DFT results

Task: estimate the DD-r²SCAN result for scandium on the yttrium site (Sc_Y) in C-type yttrium sesquioxide (lowest-energy configuration for each charge state) (remark: not checked against measurements).
Answer: ε(0/+) − E_v 0.97 eV, linear pressure coefficient of ε(+1/0) − E_VBM -13 meV/GPa and pressure coefficient of E_C − ε(+1/0) 42 meV/GPa

Q: What does ωB97M-V/C-PCM//B3LYP-D4 give for the reaction in which H₂O₂ in water oxidizes the indium–arsenic bond of the InAs model cluster In(OH)₂(H₂O)-AsH₂ (microsolvated by 3 additional H2O, c(etchant) = 1 mol/L, oxidation in multiple steps) (remark: this method missed its lab check; probably too high, as this functional overestimates saddles with a long O-O bond; includes the metal's uptake of water; the metal may hold too few waters)?
A: The first-TS Gibbs energy measured from the separated reactants, As-O forms, O-O breaks and 2 H transfers, 25 °C is 101.9 kJ/mol.